Computed values

[r2SCAN-D4//PBE0-D3(BJ)] the gas-phase reaction BH2(OSiMe3) → BH + SiMe3(OH) (remark: not checked against measurements; the program warned about an electronic state): enthalpy of reaction at 298 K = 512.8 kJ/mol
[ωB97M-V//ωB97X-D3(BJ)] gas-phase abstraction Pt(CH3)2(cod) + H → Pt(cyclo[CH2CH2CHCHCH2CHCHCH])(CH3)2 + H2, cod: 1,5-cyclooctadiene (remark: this method missed its lab check on transition metals' reaction enthalpies): ΔH_rxn at 298 K = -57.4 kJ/mol, free enthalpy of reaction ΔrG at 100 °C and 1 bar = -69.3 kJ/mol, free enthalpy of reaction ΔrG at 200 °C and 1 bar = -72.7 kJ/mol, free enthalpy of reaction ΔrG at 300 °C and 1 bar = -76.1 kJ/mol, free enthalpy of reaction ΔrG at 400 °C and 1 bar = -79.7 kJ/mol
[PBE0-D3(BJ)] gas-phase reaction Sc(MeCp)3 → Sc(cyclo[C(CH2)CHCHCHCH])(MeCp) + cyclo[C(CH3)CHCH2CHCH] (remark: not checked against measurements): enthalpy of reaction at 298 K = 194.4 kJ/mol, reaction entropy ΔS at T = 298 K and p = 1 bar = 182 J/(mol K)
[PBE0-D3(BJ)] gas-phase reaction Hf(nPr)(NMe2)3 → HfH(NMe2)3 + propene (remark: not checked against measurements): enthalpy of reaction at 298 K = 117.9 kJ/mol, reaction entropy ΔSr (298 K, 1 bar) = 168 J/(mol K)
[PBE0-D3(BJ)//ωB97X-D3(BJ)] gas-phase abstraction pathway from RuF5 + SiH3 to RuF4 + SiH3F (remark: the same calculation in ωB97M-V missed its lab check on transition metals' reaction enthalpies): ΔH_rxn at 298 K = -358.9 kJ/mol
[r2SCAN+rVV10//PBE0-D3(BJ)] gas-phase reaction CH2CHOH → CH2CO + H2 (remark: not checked against measurements): enthalpy of reaction at 298 K = 66.4 kJ/mol
[r2SCAN+rVV10//PBE0-D3(BJ)] the gas-phase reaction Cu(hfac)(cod) → Cu(hfac) + cod, cod: 1,5-cyclooctadiene, hfac: hexafluoroacetylacetonate (remark: not checked against measurements): enthalpy of reaction at 298 K = 223.0 kJ/mol
[ωB97M-V//ωB97X-D3(BJ)] ligand-exchange pathway from Rh(CH2CHCH2)3 + BCl3 to Rh(CH2CHCH2)2Cl + BCl2CH2CHCH2 in the gas phase (remark: not checked against measurements): ΔH_rxn at 298 K = 17.3 kJ/mol, free enthalpy of reaction ΔrG at 100 °C and 1 bar = -1.8 kJ/mol, free enthalpy of reaction ΔrG at 200 °C and 1 bar = -5.8 kJ/mol, free enthalpy of reaction ΔrG at 300 °C and 1 bar = -9.5 kJ/mol, free enthalpy of reaction ΔrG at 400 °C and 1 bar = -13.0 kJ/mol
[PBE0-D3(BJ)//ωB97X-D3(BJ)] gas-phase formation of SiHI2NHNH2 and H2 from SiH2I2 and N2H4 by protonolysis: ΔH_rxn at 298 K = -57.0 kJ/mol
[CCSD(T)//ωB97X-D3(BJ)] addition reaction OsO4 + SiH4 → OsO3(SiH3)(OH) in the gas phase (remark: not checked against measurements; a species has a lower, rearranged form): ΔH_rxn at 298 K = 21.3 kJ/mol
[ωB97M(2)//PBE0-D3(BJ)] gas-phase reaction SiBr3I → SiBr3 + I: enthalpy of reaction at 298 K = 290.9 kJ/mol
[PBE0-D3(BJ)] the gas-phase reaction ZnCl(NMe2) → ZnHCl + MeN=CH2 (remark: not checked against measurements): enthalpy of reaction at 298 K = 96.7 kJ/mol, reaction entropy ΔSr (298 K, 1 bar) = 145 J/(mol K)
[ωB97M-V//ωB97X-D3(BJ)] gas-phase reaction Si(OCH3)3(CH2CH2CH3) + Si(O)(OSiH3)3 → Si(OCH3)3(CH2CH2CH2) + Si(OH)(OSiH3)3, second reactant: a molecular model of a non-bridging oxygen, which is an Si-O radical; surface modeled: silica (remark: not checked against measurements): ΔH_rxn at 298 K = -85.8 kJ/mol, free enthalpy of reaction ΔrG at 100 °C and 1 bar = -86.7 kJ/mol, free enthalpy of reaction ΔrG at 200 °C and 1 bar = -87.7 kJ/mol, free enthalpy of reaction ΔrG at 300 °C and 1 bar = -89.0 kJ/mol, free enthalpy of reaction ΔrG at 400 °C and 1 bar = -90.5 kJ/mol
[RPBE//PBE0-D3(BJ)] gas-phase reaction SiI3OC(CH3)(CHC(CH3)(O)) → CH3C(O)CHCCH2 + SiI3OH (remark: not checked against measurements): enthalpy of reaction at 298 K = 72.3 kJ/mol
[CCSD(T)//PBE0-D3(BJ)] gas-phase reaction cyclo[C(O)CH2CHCHCHCHCHCH] → cyclo[C(O)CHCHCHCHCHCHCH] + H (remark: a species has a lower, rearranged form): enthalpy of reaction at 298 K = 368.1 kJ/mol
[r2SCAN-D4//PBE0-D3(BJ)] gas-phase reaction Mg(vinyl)2 → MgH(vinyl) + C2H2 (remark: not checked against measurements): enthalpy of reaction at 298 K = 170.8 kJ/mol
[PBE0-D3(BJ)] the gas-phase reaction WOF4 + H2 → W(O)HF3 + HF (remark: not checked against measurements): enthalpy of reaction at 298 K = 114.5 kJ/mol, reaction entropy ΔSr (298 K, 1 bar) = 38 J/(mol K)
[ωB97M-V//PBE0-D3(BJ)] the gas-phase reaction TeH(NiPr2) → Te + HNiPr2 (remark: not checked against measurements; spin-orbit coupling is treated only roughly): enthalpy of reaction at 298 K = 38.6 kJ/mol, reaction free energy at 298 K and 1 bar = -1 kJ/mol, reaction free energy at 500 K and 1 bar = -28 kJ/mol, reaction free energy at 700 K and 1 bar = -54 kJ/mol
[CCSD(T)//ωB97X-D3(BJ)] gas-phase formation of Zn(NH2NH)(CH3) and CH4 from Zn(CH3)2 and N2H4 by protonolysis: ΔH_rxn at 298 K = -34.5 kJ/mol
[CCSD(T)//ωB97X-D3(BJ)] ligand-exchange pathway from SiBr4 + Zn(C2H5)2 to SiBr3CH2CH3 + Zn(C2H5)Br in the gas phase (remark: not checked against measurements): ΔH_rxn at 298 K = -122.6 kJ/mol
[CCSD(T)//PBE0-D3(BJ)] the gas-phase reaction Al(CH3CH(CH2)CH3)Br2 → AlHBr2 + CH3C(CH2)CH3 (remark: the same calculation in ωB97M-V missed its lab check): enthalpy of reaction at 298 K = 112.0 kJ/mol
[rev-vdW-DF2//PBE0-D3(BJ)] the gas-phase reaction cyclo[CH2CH2CH2CH2CHCH] → chd + H2, chd: 1,3-cyclohexadiene (remark: not checked against measurements): enthalpy of reaction at 298 K = 98.9 kJ/mol
[ωB97M-V//PBE0-D3(BJ)] gas-phase reaction Nb(CH3O)5 → NbO(CH3O)4 + CH3 (remark: not checked against measurements): enthalpy of reaction at 298 K = 347.6 kJ/mol
[ωB97M(2)//PBE0-D3(BJ)] the gas-phase reaction Se(OiPr)2 + NH3 → Se(NH2)(OiPr) + iPrOH (remark: not checked against measurements): enthalpy of reaction at 298 K = 3.0 kJ/mol